First-principles data

According to DFT-PBE, zinc telluride (ZnTe) (No. 216) has an a of 6.179 Å. Measurements on it find a = 6.102 Å (zincblende).
According to DFT-PBEsol, CdO (Fm-3m) has an a of 4.703 Å. Experiment gives it a = 4.7 Å.
At the DFT-PBE level, a substitutional C impurity at the N site (site 1 of 6) in InGa3Al2N6 (No. 8) (1-in-12 replacement) shows an a of 17.12 Å, a b lattice parameter of 3.230 Å, a unit-cell edge length c of 5.264 Å, an average distance from the dopant site to its 4 nearest neighbors of 2.046 Å and a volume change per atom of 0.922 %.
At the DFT-PBE level, PdNi2 (No. 139) shows an a of 2.656 Å, a unit-cell edge length c of 10.62 Å, a calculated density of 9.927 g/cm^3, an average nearest-neighbour interatomic distance of 2.516 Å and a minimum interatomic distance of 2.449 Å.
At the DFT-PBEsol level, TaMo2B6 (P6/mmm) shows an a of 3.057 Å and a unit-cell edge length c of 9.752 Å.
At the DFT-PBEsol level, RuCoNiAl (No. 216) shows an a of 5.746 Å, a calculated density of 8.602 g/cm^3, an average nearest-neighbour interatomic distance of 2.488 Å and a minimum interatomic distance of 2.488 Å.
According to DFT-PBE, fcc elemental iron has an a of 3.481 Å, a calculated density of 8.793 g/cm^3, an average nearest-neighbour interatomic distance of 2.462 Å and a mean bond length at the Fe site for 12-fold coordination of 2.462 Å. Measurements on it find a = 3.656 Å (γ, fcc, high-temperature phase, above 908 C) and a density of 7.65 g/cm³ (γ, fcc, high-temperature phase).
According to DFT (r2SCAN), Sb substituting for Ge (site 3 of 6) in Ge6Si (C2/m) (1 in 36) has an a of 6.968 Å, a b lattice parameter of 4.013 Å, a unit-cell edge length c of 22.94 Å, an average distance from the dopant site to its 4 nearest neighbors of 2.635 Å and a volume change per atom of 1.857 %.
At the DFT-PBE level, an isolated sheet of Bi3SbTe6 shows an a of 4.397 Å, a b lattice parameter of 7.623 Å and a distance between the outermost atomic planes of 7.554 Å.
At the DFT-PBEsol level, Fe substituting for Ni in CoNiSn4 (P4/mmm) (1 in 4) shows an a of 4.341 Å, a unit-cell edge length c of 6.141 Å, an average distance from the dopant site to its 8 nearest neighbors of 2.643 Å and a volume change per atom of -0.182 %.
According to DFT-PBE, a substitutional Bi impurity at the Si site (site 1 of 3) in moissanite-6H (carborundum) (1-in-24 replacement) has an a of 3.123 Å, a unit-cell edge length c of 15.33 Å, an average distance from the dopant site to its 4 nearest neighbors of 2.164 Å and a volume change per atom of 2.794 %.
At the DFT (r2SCAN) level, an isolated sheet of Hf2ZrS4Te2 shows an a of 6.539 Å, a b lattice parameter of 11.31 Å and a distance between the outermost atomic planes of 3.731 Å.
According to DFT-PBEsol, a substitutional Se impurity at the C site (next to 2 Ta and 4 W) in TaW3C4 (No. 25) (1-in-16 replacement) has an a of 2.952 Å, a b lattice parameter of 5.767 Å, a unit-cell edge length c of 5.123 Å, an average distance from the dopant site to its 6 nearest neighbors of 2.375 Å and a volume change per atom of 3.323 %.
According to rVV10, VMoS4 (No. 2) has an a of 3.245 Å, a b lattice parameter of 5.624 Å, a unit-cell edge length c of 6.742 Å, a calculated density of 4.235 g/cm^3, an average nearest-neighbour interatomic distance of 2.394 Å and a mean bond length at the V site for 6-fold coordination of 2.386 Å.
At the DFT-PBE level, RhPtO4 (No. 47) shows an a of 3.167 Å, a b lattice parameter of 6.438 Å, a unit-cell edge length c of 6.451 Å, a calculated density of 9.139 g/cm^3, an average nearest-neighbour interatomic distance of 1.986 Å and a mean bond length at the Rh site for 6-fold coordination of 1.999 Å.
At the DFT-PBE level, Cd substituting for Mg in MgIn3 (Pm-3m) (1 in 8) shows an a of 4.670 Å, an average distance from the dopant site to its 12 nearest neighbors of 3.319 Å and a volume change per atom of 0.599 %.
At the rev-vdW-DF2 level, Pb2SnO3 (No. 11) shows an a of 4.996 Å, a b lattice parameter of 3.973 Å, a unit-cell edge length c of 11.88 Å, a calculated density of 8.183 g/cm^3, an average nearest-neighbour interatomic distance of 2.265 Å and a conventional-cell β of 90.69 degrees.
According to DFT-PBE, nickel monoaluminide (NiAl) (No. 123) (-1% biaxial strain in the (001) plane) has an a of 2.864 Å and a unit-cell edge length c of 2.934 Å.
According to DFT-PBEsol, ordered AlP0.4As0.6 (No. 44) has an a of 3.962 Å, a b lattice parameter of 19.80 Å, a unit-cell edge length c of 5.596 Å, a calculated density of 3.190 g/cm^3, an average nearest-neighbour interatomic distance of 2.401 Å and a minimum interatomic distance of 2.375 Å.
At the DFT-PBEsol level, Pd2Si (P31m) shows an a of 6.460 Å and a unit-cell edge length c of 3.457 Å.
At the DFT-PBEsol level, a substitutional K impurity at the Ba site in Ba2ZnTeO6 (No. 139) (1-in-6 replacement) shows an a of 5.740 Å, a unit-cell edge length c of 8.163 Å, an average distance from the dopant site to its 12 nearest neighbors of 2.903 Å and a volume change per atom of -0.346 %.
According to DFT (r2SCAN), ordered Ru2As0.5P0.5 (No. 99) has an a of 3.808 Å and a unit-cell edge length c of 5.870 Å.
At the DFT (r2SCAN) level, ordered Al0.25In0.75N (No. 215) shows an a of 4.834 Å.
According to DFT-PBEsol, a substitutional Ga impurity at the Al site (next to 6 Al, 4 Cu and 4 Ru) in RuCu2Al3 (No. 51) (1-in-12 replacement) has an a of 5.751 Å, a b lattice parameter of 3.020 Å, a unit-cell edge length c of 8.956 Å, an average distance from the dopant site to its 14 nearest neighbors of 2.731 Å and a volume change per atom of 0.130 %.
According to DFT-PBE, As substituting for P in In2PSb (R3m) (1 in 7) has an a of 4.462 Å, a unit-cell edge length c of 21.96 Å, an average distance from the dopant site to its 4 nearest neighbors of 2.732 Å and a volume change per atom of 0.754 %.
According to DFT (r2SCAN), a substitutional Ga impurity at the Al site in scandium orthoaluminate (ScAlO3) (No. 155) (1-in-8 replacement) has an a of 5.086 Å, a unit-cell edge length c of 13.63 Å, an average distance from the dopant site to its 6 nearest neighbors of 2.018 Å and a volume change per atom of 0.798 %.
At the DFT (r2SCAN) level, Hg substituting for Li (site 1 of 2) in Li2ZrTeO6 (R3) (1 in 8) shows an a of 5.251 Å, a unit-cell edge length c of 14.01 Å, an average distance from the dopant site to its 3 nearest neighbors of 2.177 Å and a volume change per atom of 4.428 %.
According to DFT (r2SCAN), a substitutional S impurity at the O site (next to 4 Zn) in MgZn5O6 (No. 3) (1-in-12 replacement) has an a of 4.642 Å, a b lattice parameter of 4.639 Å, a unit-cell edge length c of 7.277 Å, an average distance from the dopant site to its 4 nearest neighbors of 2.232 Å and a volume change per atom of 4.365 %.
According to DFT-PBE, a substitutional C impurity at the N site (next to 3 In and 3 Sc) in Sc2InN3 (No. 164) (1-in-12 replacement) has an a of 3.260 Å, a unit-cell edge length c of 7.893 Å, an average distance from the dopant site to its 6 nearest neighbors of 2.298 Å and a volume change per atom of 0.973 %.
At the DFT-PBEsol level, Se (C2) shows an a of 12.46 Å, a b lattice parameter of 12.31 Å and a unit-cell edge length c of 8.760 Å.
At the DFT-PBE level, NbWMo (No. 42) shows an a of 3.206 Å, a b lattice parameter of 4.555 Å, a unit-cell edge length c of 13.61 Å, a calculated density of 12.45 g/cm^3, an average nearest-neighbour interatomic distance of 2.740 Å and a minimum interatomic distance of 2.718 Å.
At the DFT-PBE level, a substitutional Sn impurity at the Ge site in Zr2Ge2PCl (No. 99) (1-in-8 replacement) shows an a of 3.727 Å, a unit-cell edge length c of 8.117 Å, an average distance from the dopant site to its 8 nearest neighbors of 2.825 Å and a volume change per atom of 1.902 %.